First-principles data

Formula; Method; Remark; Adatom migration barrier for hopping in the most favourable direction [eV]
a single Mo adatom on one layer of pseudomorphic Zn on Cu(100); r²SCAN+rVV10; "not checked against measurements; the adatom is metastable, as it's lower once it enters or rearranges the surface; the adatom is partly embedded, or the surface buckles under it; the added element's arrangement is assumed"; 0.364